Simulation summary

elementary step BH2OC(CH3)(CHC(CH3)(O))* → BHOC(CH3)(CHC(CH3)(O))* + H* over the Mo(321) slab / harmonic transition-state theory on r²SCAN+rVV10//rev-vdW-DF2 (remark: the same calculation in rev-vdW-DF2 missed its lab check on barriers) / log10 k_fwd (s⁻¹) at 200 °C: 11.4 / log10 k_fwd (s⁻¹) at 300 °C: 11.7 / log10 k_fwd (s⁻¹) at 400 °C: 12.0 / log10 of the reverse rate constant in s⁻¹ at 300 °C, per site at unit coverages: 5.2 / common logarithm of the reaction probability per molecule striking the surface from the gas at 300 °C: 0.0
the reaction cyclo[CCHCHCHCH]* → CHCHCHCHC* on Ru(0001) / harmonic transition-state theory on r²SCAN+rVV10//rev-vdW-DF2 (remark: the same calculation in rev-vdW-DF2 missed its lab check on barriers) / log10 k_fwd (s⁻¹) at 200 °C: 6.8 / log10 k_fwd (s⁻¹) at 300 °C: 7.9 / log10 k_fwd (s⁻¹) at 400 °C: 8.6 / log10(k_rev/s⁻¹) at 300 °C: -1.3